Calculated properties

According to DFT (PBEsol), the (110) surface of MnFe3CoNi in #99 (3.5 Å film) has a max. atomic spin moment m_s of 3.642 μ_B.
At the r2SCAN+D3(BJ)-ATM level, Sr2RuRhO6 in #148 shows a max. atomic spin moment m_s of 1.610 μ_B.
According to hybrid DFT (HSE06), a rhenium dopant on a tin site in NaCl-type tin monotelluride (1 in 16) has a max. atomic spin moment m_s of 0.802 μ_B.
According to DFT (PBEsol), CaSc4NiO8 in #160 has a max. atomic spin moment m_s of 1.540 μ_B.